First-principles data

At the r²SCANh level, MnSr₂LiH₆ (Fm3̄m) shows a magnetic moment of 0.0 μB/atom.

At the DFT (r2SCAN) level, PtIr₈Rh (P4/m) shows a density of 21.39 g/cm³, an energy above competing phases of 27 meV/atom, a cohesive energy of 6.80 eV/atom and a states at Fermi level of 1.02 per eV per atom.

According to r²SCAN+rVV10, averaged at 300 K, CaP₂Br₂ (P2₁) has a mean hole mass of 0.50 mₑ.

According to r²SCAN+U, Yb2Pb (P63/mmc) has an energy of the trivalent state above the divalent one of 0.87 eV per ion and a shrinkage in volume from the divalent to the trivalent state of 12.0 %.

At the r²SCAN+D4 with independent particles and HSE06's gap level, PCl₉Te (P4/n) shows a spread of the onset of absorption between polarisations of 0.99 eV.

At the DFT-PBEsol level, Zn₂PbS₂ (P3m1) (wavelength: 555, thickness: 200) shows a contrast of the reflectance between polarisations at 555 nm of 14 points.

According to hybrid DFT (HSE06), LiYMo2O8 (P-1) has a computed band gap of 4.7 eV.

At the r²SCAN, of the electrons alone, at long wavelengths level, Li₂Si₆O₁₃ (Cc) shows a refractive index of 1.489.